Compound, Space group, Case, Theory, Orientationally averaged effective hole mass (harmonic average) [mₑ]
ordered Sc0.5Al0.5N, "R3m, #160", +1.6% strain applied along the [1-100] axis, BLYP, 2.162